Simulation summary

rVV10 predicts that ZrTiSe3Te [P3m1] (remark: without LO-TO splitting) has a highest optical phonon frequency at Γ of 271 cm⁻¹.

r2SCAN gives ordered GaAs0.5Sb0.5 [P-4m2, No. 115] (+1.5% biaxial strain in the (001) plane) (remark: without LO-TO splitting) a highest optical phonon frequency at Γ of 247 cm⁻¹.

PBEsol gives Ag2InSnSb2 [R3m, No. 160] (-1.5% uniaxial strain along [0001]) (remark: without LO-TO splitting) a highest optical phonon frequency at Γ of 140 cm⁻¹.

SG4 predicts that Rb2KTeH [P4/mmm, No. 123] (+3% uniaxial strain along [100], other dimensions held) (remark: without LO-TO splitting) has a highest optical phonon frequency at Γ of 684 cm⁻¹.

r2SCAN predicts that YPd2Al [P63/mmc, No. 194] (+1.12% shear strain between [11-20] and [1-100]) (remark: without LO-TO splitting) has a highest optical phonon frequency at Γ of 291 cm⁻¹.

PBEsol predicts that Pd2CdCu3 [P4/mmm, No. 123] (remark: without LO-TO splitting) has a highest optical phonon frequency at Γ of 217 cm⁻¹.

PBEsol gives MgCuZnCdSe4 [I-4, No. 82] (at 2 GPa) (remark: without LO-TO splitting) a highest optical phonon frequency at Γ of 292 cm⁻¹.

SevenNet-0 (machine-learned potential) predicts that GaAl3N3As [Cm, No. 8] (at 4 GPa) (remark: without LO-TO splitting) has a highest optical phonon frequency at Γ of 611 cm⁻¹.